Calculations on the (100) surface of GaAl2As3 [Pmn21] (4.0 Å film) with HISS yield a calculated band gap of 2.78 eV.
With r²SCAN, we obtain for a neutral W monovacancy in NbWRuCo$_5$ [#25] (32-atom supercell) a mean outward NN displacement Δr around the defect of -0.045 Å and a maximum host-atom displacement Δr$_{max}$ of 0.149 Å.
Calculations on the (11$\bar{2}$0) RhNiCu$_2$ surface [#166] (t$_{film}$ = 5.1 Å) with GGA-PBEsol yield a specific surface energy of 2.37 J/m².
Calculations on the (100) surface of BaMn2Bi2 [I4/mmm] (6.8 Å film) with HSE (remark: not the ground state; doubtful) yield a degree of spin polarisation around E$_F$ of 20.49 %.
Calculations on Cd substituting for Ga (site 2 of 3) in Ba2Au3Ga4Ge [C222] (1 in 12) with rev-vdW-DF2 yield a density of states within about 0.4 eV of the Fermi energy of 0.490 states/eV per atom.
With PET-MAD-S 1.6 (machine-learned potential), we obtain for a neutral La monovacancy in La$_2$Ir$_2$Pt$_2$P$_3$ [#119] (36 atoms per supercell, pure elements as reference) a formation energy E$_f$ of 4.13 eV.
Calculations on YScCSe [#160] with r²SCAN yield a calculated band gap of 0.42 eV.
Calculations on the (11-20) surface of CaZrP2 [R3m] (7.6 Å film) with HSE yield a VBM depth below vacuum of 4.09 eV.
Calculations on the (001) NbPtSi surface [#62] (t$_{film}$ = 3.7 Å) with HSE (remark: doubtful: it includes the strain energy of another functional's geometry) yield a specific surface energy of 2.23 J/m².
Calculations on a neutral Ta vacancy (5-fold site) in Sc2Ta3C4 [C2/m] (27-atom cell) with AM05 yield a density of states within about 0.4 eV of the Fermi energy of 0.329 states/eV per atom.
Calculations on the (11-20) surface of ScNbC2 [P63/mmc] (8.0 Å film) with r2SCAN+rVV10 yield a density of states within about 0.2 eV of the Fermi energy of 0.463 states/eV per atom.
With HSE, we obtain for the (100) Ba$_4$LaO$_5$ surface [#79] (t$_{film}$ = 12.8 Å) an electron work function of 2.40 eV.